* orthorhombic Pb2TiHfO6 [Pmm2, orthorhombic]: DFT (LDA) volume 13 Å³/atom
* BiSb3Te6, sheet, +3% biaxial strain in its plane: GLLB-SC hole mass (harmonic mean over directions) 0.599 m_e
* trigonal NaTi2O3 [P-3m1, trigonal], -3.6% [11-20] uniaxial strain: DFT-PBE mean transverse strain 1.050 %
* orthorhombic SiS2, at 8 GPa: PBE+D3(BJ) static dielectric constant 8
* monoclinic TiWAl2Co2 [Pm, monoclinic]: PET-OMat-S (machine-learned potential) volume 13 Å³/atom
* Al2AsSb [P-4m2]: revPBE hole mass (harmonic mean over directions) 0.177 m_e
* tetragonal Ni2V2N [P4/mmm, tetragonal]: DFT-r2SCAN formation energy -0.4 eV/atom
* Na4NCl [P-6m2]: DFT-PBE (remark: without LO-TO splitting) highest zone-center phonon frequency 309 cm-1